{"compound": "Au3AgZn4", "space_group": "R-3m", "system": "at 20 GPa", "method": "OFR2", "mean density of states in a window of roughly ±0.2 eV centred on EF [states/eV per atom]": 0.223}